DFT results

ωB97M-V//ωB97X-D3(BJ) run on gas-phase EI fragmentation pathway GeHI3 + e⁻ → GeI3 + H⁺ + 2e⁻ (remark: not checked against measurements) finished: thermodynamic threshold energy at 0 K = 16.40 eV
ωB97M-V//ωB97X-D3(BJ) run on the gas-phase dissociative ionization e⁻ + TiCp(NMe2) → Ti(NMe2)⁺ + Cp + 2 e⁻ (remark: not checked against measurements) finished: thermodynamic threshold energy at 0 K = 10.18 eV
CCSD(T)//ωB97X-D3(BJ) run on electron-impact dissociative attachment of TaOF gas forming TaO and F⁻ (remark: not checked against measurements) finished: thermodynamic threshold energy at 0 K = 2.50 eV
ωB97M-V//ωB97X-D3(BJ) run on ion-pair production in the gas phase (e + SnF2(OH) → SnF(OH)⁺ + F⁻ + e) (remark: not checked against measurements) finished: thermodynamic threshold energy at 0 K = 9.58 eV
CCSD(T)//ωB97X-D3(BJ) run on the gas-phase dissociative electron attachment e⁻ + NbCl4 → NbCl3⁻ + Cl (remark: not checked against measurements) finished: thermodynamic threshold energy at 0 K = 1.98 eV
PBE0-D3(BJ)//ωB97X-D3(BJ) run on the gas-phase dissociative electron attachment e⁻ + AlH(OSiH3) → AlH + SiH3O⁻ (remark: not checked against measurements) finished: thermodynamic threshold energy at 0 K = 1.22 eV
CCSD(T)//ωB97X-D3(BJ) run on electron-impact dissociative attachment of PHBr2 gas forming PBr2 and H⁻ (remark: not checked against measurements) finished: thermodynamic threshold energy at 0 K = 2.34 eV
CCSD(T)//ωB97X-D3(BJ) run on dissociative (e,2e) ionization of gas-phase AlH(NH2)2 to NH2⁺ and neutral AlH(NH2) (remark: not checked against measurements) finished: thermodynamic threshold energy at 0 K = 15.74 eV
r2SCAN-D4//ωB97X-D3(BJ) run on gas-phase EI fragmentation pathway InI2 + e⁻ → InI + I⁺ + 2e⁻ (remark: not checked against measurements) finished: thermodynamic threshold energy at 0 K = 11.57 eV
ωB97M-V//ωB97X-D3(BJ) run on CF3CH⁺ (rearranged) + F + 2e⁻ channel in the electron ionization of gas-phase CF3CHF, parent molecule: 1,2,2,2-tetrafluoroethyl radical (remark: not checked against measurements) finished: thermodynamic threshold energy at 0 K = 12.71 eV
r2SCAN-D4//ωB97X-D3(BJ) run on gas-phase dissociative ionization e⁻ + GaBr3(NCMe) → GaBr3⁺ + MeCN + 2 e⁻, NCMe: acetonitrile (remark: not checked against measurements) finished: thermodynamic threshold energy at 0 K = 11.04 eV
ωB97M-V//ωB97X-D3(BJ) run on gas-phase dissociative electron attachment e⁻ + ZrF4(OMe2) → ZrF3(OMe2)⁻ + F (remark: not checked against measurements) finished: thermodynamic threshold energy at 0 K = 6.32 eV
B2GP-PLYP-D3(BJ)//ωB97X-D3(BJ) run on gas-phase ion-pair formation e⁻ + SiCpCl3 → SiCl3⁻ + Cp⁺ + e⁻ (remark: not checked against measurements) finished: thermodynamic threshold energy at 0 K = 8.58 eV
CCSD(T)//ωB97X-D3(BJ) run on the gas-phase dissociative ionization e⁻ + PO2Cl → POCl + O⁺ + 2 e⁻ (remark: not checked against measurements) finished: thermodynamic threshold energy at 0 K = 18.34 eV
r2SCAN-D4//ωB97X-D3(BJ) run on the gas-phase dissociative electron attachment e⁻ + Si(tBu)F2 → Si(tBu)F⁻ + F (remark: not checked against measurements) finished: thermodynamic threshold energy at 0 K = 4.72 eV
B2GP-PLYP-D3(BJ)//ωB97X-D3(BJ) run on gas-phase dissociative electron attachment e⁻ + GeMe(SiH3) → Ge(SiH3)⁻ + CH3 (remark: not checked against measurements) finished: thermodynamic threshold energy at 0 K = 1.04 eV